First-principles data

At the transition-state theory on optB88-vdW//r²SCAN+rVV10 level, (dimethylamino)trimethylsilane adsorbed on α-cristobalite SiO<sub>2</sub>(101) slab terminated with chlorine at 4.9 atoms/nm² (cell footprint 1.63 nm², gas pressure set to 10 Pa) (remark: not checked against measurements) shows a log10 of the equilibrium fractional coverage by the intact molecule, ignoring reactions (250 °C) of -7.7.